DFT results

## Ti at the Σ9 (114)[1-10] symmetric tilt grain boundary in fcc Ir, substituting for Ir, 3.19 solute atoms per nm²
r2SCAN results
remark: a lower structure may exist
shortest Ti-Ti distance: 2.72 Å
shortest Ti-Ir distance: 2.73 Å
Bader charge of the Ti solute: 1.46 e
expansion normal to the boundary, relative to the clean one: -0.10 Å